lead tetrafluoride (PbF₄) (#139), two-dimensional crystal, number of layers: 2 by PBE+D3 => theoretical minimum vertical band gap 2.597 eV
Cd3ZnSe4 (P3m1), (11-20) surface, 10.5 Å film by LDA => theoretical minimum vertical band gap 1.384 eV
lithium hafnate (Li₂HfO₃) (#12), (1 0 0) surface, 4.7-Å-thick slab by HSE06@PBE => theoretical minimum vertical band gap 6.011 eV
germanium-I, (0 0 1) surface, H-terminated 4.3 Å slab by HSEsol => theoretical minimum vertical band gap 2.905 eV